First-principles data

Y_Hf in monoclinic HfO₂ (overall spin moment 1 μB when the defect charge is 0, 0 μB when it is -1) was studied in DD-r2SCAN (remark: the same atoms are lower as another defect; the host itself traps this carrier about as well), where its E(−1/0) - E_VBM equals 0.97 eV and its E_CBM - E(−1/0) equals 5.61 eV.
Within r2SCAN with HSE06 band edges, Si_F in rhombohedral AlF₃ (remark: the host's gap may be too narrow) is found to have an E(0/+1) - E_VBM of 7.02 eV, an E_CBM - E(0/+1) of 3.49 eV, an E(−1/0) - E_VBM of 8.42 eV, an E_CBM - E(−1/0) of 2.09 eV, an E(−2/−1) - E_VBM of 9.45 eV and an E_CBM - E(−2/−1) of 1.07 eV.
Co_Zn in zincite (ZnO) was studied in HSE06 (remark: less sure for a partly filled d or f shell; the host's gap may be too narrow; this method missed its lab check), where its E(0/+1) - E_VBM equals 1.09 eV and its E_CBM - E(0/+1) equals 1.45 eV.
Within r2SCAN, the N_O defect in amorphous InGaZnO₄ (3-fold O site, pre-defect distances 1.83/1.85 Å to Ga and 1.96 Å to Zn) (remark: a learned potential made the glass; not checked against measurements, and a related check on crystals missed; one site in one model) is found to have an E(−1/+1) - E_VBM of 0.66 eV.
Within HSE06, a vacancy of Se beside a vacancy of Se across the layer in free-standing monolayer GeSe (puckered) (remark: the same atoms are lower as another defect; such values missed their lab check) is found to have an E(0/+1) - E_VBM of 0.15 eV, an E_CBM - E(0/+1) of 1.76 eV, an ε(+1/0) − E_vac of -4.97 eV, an E(−1/0) - E_VBM of 1.43 eV, an E_CBM - E(−1/0) of 0.47 eV and an ε(0/-1) − E_vac of -3.68 eV.
Within r2SCAN+rVV10+SOC, N on Se's site beside a vacancy of Se in the same plane in free-standing monolayer 2H-MoSe2 (remark: such values missed their lab check) is found to have an E(−2/−1) - E_VBM of 2.11 eV, an E_CBM - E(−2/−1) of -0.64 eV and an ε(-1/-2) − E_vac of -3.38 eV.
Al_Si in sinoite (Si₂N₂O) (lowest-energy structure taken separately for each charge) was studied in HSEsol (remark: not checked against measurements), where its E(0/+1) - E_VBM equals 0.01 eV, its pressure coefficient of the (+1/0) charge transition level with respect to the valence band edge equals 12 meV/GPa and its ∂(E_CBM − ε(+1/0))/∂P equals 47 meV/GPa.
Within HISS, interstitial C in alpha-Al2O3 [R-3c] (net spin 1 μB at charge +3 and 0 μB at charge +2) (remark: the same atoms are lower as another defect; this method missed its lab check) is found to have an E(+2/+3) - E_VBM of 3.07 eV and an E_CBM - E(+2/+3) of 6.37 eV.